We ran r2SCAN on trigonal Sc2NbWCN3 (space group P3m1) and found that its E_form is -1.44 eV/atom.

We ran HSE06 on monoclinic BaSrMo2O8 (space group C2/c) and found that its E_form is -2.53 eV/atom.

We ran r2SCAN on monoclinic RbNp2O6 (space group P2_1/m) and found that its net magnetization is 0.00 μB per atom.

When trigonal TbLuCF2 (space group P3m1) is calculated with r2SCAN, the V/N is 14.3 Å3/atom.

When La5CSb3 (space group P63/mcm) is calculated with r2SCAN, the E_form is -1.12 eV/atom.

When CaI2 (CdI2 type, P-3m1) is measured, the formation enthalpy is -127.8 kcal/mol (298 K). We ran r2SCAN+rVV10 on tetragonal calcium iodide (CaI2) (space group I4_1/amd) and found that its E_form is -1.79 eV/atom.

When monoclinic (H3O)KSO4 (space group P2_1/c) is calculated with r2SCANh, the V/N is 11.2 Å3/atom.

When monoclinic Te3I2 (space group C2/m) is calculated with r2SCAN+D4, the V/N is 38.0 Å3/atom.

When Cs2CuIrBr6 (space group Fm-3m) is calculated with r2SCAN+rVV10, the net magnetization is 0.00 μB per atom.

When wurtz-kesterite Ag2CdSnS4 is calculated with HSE06, the calculated minimum direct energy gap is 1.58 eV.

When triclinic TlC4Cl (space group P1) is calculated with r2SCAN+rVV10, the ρ is 4.63 g/cm³, the energy above the convex hull of competing phases is 64 meV/atom and the cohesive energy is 6.09 eV/atom.

When tetragonal BaOs2Ir4P2 (space group P4/mmm) is calculated with r2SCAN, the V/N is 17.2 Å3/atom.